Calculated properties

DFT-HSE06 run on zinc-blende GaAs (space group No. 216), silver replacing gallium (Ag_Ga), charge -1, spin 1/2, about C1 symmetry, nucleus: As with 4 Ga at 2.46 to 2.47 Å, 3.96 Å from the atom with the most spin (remark: sensitive to the k-mesh; the isotropic part lacks core polarization; in a test radical the isotropic part was over 25% off the all-electron value) finished: A_iso(⁷⁵As) = 25.0 MHz, axial hyperfine interaction parameter b for ⁷⁵As (where A∥ = a + 2b) = 17.2 MHz